Simulation summary

Compound & Space group & Method & Result \\
\hline
cubic Laves phase PuRh$_2$ & - & r2SCAN & distance between nearest rhodium atoms 2.66 Å; shortest Pu–Rh distance 3.12 Å \\
La$_3$FeBi & P6$_3$/mmc, No. 194 & r²SCAN+rVV10 & V/N 28.5 Å3/atom \\
YCrFeSi2 & I-4m2 & r2SCAN & mean net atomic charge of Y from Bader analysis 1.69 e; mean net atomic charge of Cr from Bader analysis 0.46 e; mean net atomic charge of Fe from Bader analysis -0.18 e; mean net atomic charge of Si from Bader analysis -0.99 e \\
IrZnSn$_4$ & C2/m, No. 12 & r2SCAN & unscreened Drude plasma frequency ħω_p 4.11 eV; lowest bare plasma energy over all polarisations 2.63 eV; lowest bulk plasmon energy 13.98 eV; solar absorptance of an opaque sample 37 %; visible transmittance T$_{vis}$ at a film thickness of 10 nm 14 %; hyperbolic window width 0.00 eV \\
AlTa$_2$Te$_4$ & P2$_1$/c, No. 14 & r²SCAN+rVV10 & bulk elastic modulus 41 GPa \\
Mg2SnS4 & P4122 & r2SCAN & 11 component of the elastic stiffness tensor in Voigt notation 116 GPa; 12 component of the elastic stiffness tensor in Voigt notation 32.2 GPa; 13 component of the elastic stiffness tensor in Voigt notation 57.9 GPa; 33 component of the elastic stiffness tensor in Voigt notation 88.2 GPa; 44 component of the elastic stiffness tensor in Voigt notation 42.4 GPa; 66 component of the elastic stiffness tensor in Voigt notation 16.6 GPa \\
La$_3$AuC & P2$_1$/m, No. 11 & r2SCAN & formation energy -0.45 eV per atom \\
Y$_2$Zn$_2$Ga & C2/m, No. 12 & r2SCAN & interband part of Im ε(ω) at a photon energy of 0.5 eV 75; interband part of Im ε(ω) at a photon energy of 0.75 eV 50; interband part of Im ε(ω) at a photon energy of 1 eV 42; interband part of Im ε(ω) at a photon energy of 1.25 eV 29; interband part of Im ε(ω) at a photon energy of 1.5 eV 20; interband part of Im ε(ω) at a photon energy of 2 eV 14 \\
Co5Ga3Ge2 & Cmcm & r2SCAN & calculated band gap 0.00 eV \\
Ba$_2$Au$_3$Zn$_4$In & P-4m2, No. 115 & r2SCAN & bulk resistivity times mean free path along the axis where the product is largest 35.2 ×10⁻¹⁶ Ω m² \\
YMnInSe3 & Cmcm & r²SCAN+rVV10 & average Bader volume per Y atom 15.0 Å³; average Bader volume per Mn atom 13.7 Å³; average Bader volume per In atom 28.6 Å³; average Bader volume per Se atom 33.8 Å³ \\
HoRhGe & Pnma, No. 62 & r2SCAN & plasma energy ħω_p 3.11 eV; root-mean-square Fermi velocity 4.24 ×10⁵ m/s; ρλ 22.5 ×10⁻¹⁶ Ω m²; ω$_p$,min 2.68 eV; max. plasma freq. 3.58 eV; resistivity × MFP along the best axis 16.4 ×10⁻¹⁶ Ω m² \\